Calculations on H2 adsorbed on a full inhibitor layer of hexamethyldisilazane (bound by SiMe3(NHSiMe3) + H* → SiC3H9* + SiC3H11N; 2.8 per nm²) on amorphous SiO2 with 4.1 OH per 100 Å² of surface (1.45 nm² cell) with transition-state theory on optB88-vdW//r²SCAN+rVV10 (remark: r2SCAN+rVV10 missed its lab check on layers' densities and losses; one patch of a glass that a learned potential made; the slab has a lower form) yield a log10 of the rate constant of molecular desorption in s⁻¹ (150 °C) of 11.7, a log10 of the rate constant of molecular desorption in s⁻¹ (250 °C) of 11.6, a log10 of the rate constant of molecular desorption in s⁻¹ (350 °C) of 11.6 and a log10 of the rate constant of molecular desorption in s⁻¹ (450 °C) of 11.5.